Computed values

When a sheet of MoS2 (+1.2% biaxial strain in its plane) is calculated with DFT (LDA), the conduction band minimum below the vacuum level is 4.37 eV. We ran BLYP+D3 on an isolated sheet of Sb$_2$S$_3$ (biaxial strain ε$_∥$ = -2%) and found that its conduction band minimum below the vacuum level is 4.53 eV. We ran DFT (PBEsol) on a sheet of GaTe (on the lattice of GaSe) and found that its conduction band minimum below the vacuum level is 3.66 eV. We ran DFT (PBE) on an isolated sheet of aluminum nitride (AlN) (uniaxial strain of +1.6% parallel to the shortest primitive vector) and found that its conduction band minimum below the vacuum level is 2.46 eV. When an isolated sheet of CdTeMoO$_6$ is calculated with r²SCAN+rVV10, the conduction band minimum below the vacuum level is 4.76 eV. When an isolated sheet of tungsten oxide (WO$_2$) is calculated with PBE0@PBE, the conduction band minimum below the vacuum level is 4.21 eV. We ran HSE06@PBE on an isolated sheet of hafnium zirconium sulfide (Hf$_2$Zr$_3$S$_{10}$) (biaxial strain ε$_∥$ = -1.2%) and found that its conduction band minimum below the vacuum level is 4.86 eV. When an isolated sheet of gallium selenide (GaSe) is calculated with r²SCAN+D3(BJ), the conduction band minimum below the vacuum level is 3.50 eV. When an isolated sheet of GeSe (biaxial strain ε$_∥$ = +1.5%) is calculated with RPBE, the conduction band minimum below the vacuum level is 3.26 eV. We ran HSE06@PBE on an isolated sheet of Sb$_2$Te$_3$ (biaxial strain ε$_∥$ = +2%) and found that its conduction band minimum below the vacuum level is 4.48 eV. We ran hybrid DFT (HSE06) on an isolated sheet of PtSnS$_2$Se$_2$ (remark: doubtful: the k-points may have missed a band edge, or a crossing of bands) and found that its conduction band minimum below the vacuum level is 4.52 eV. We ran HSEsol on a sheet of SnZnSSe (remark: doubtful) and found that its conduction band minimum below the vacuum level is 4.59 eV.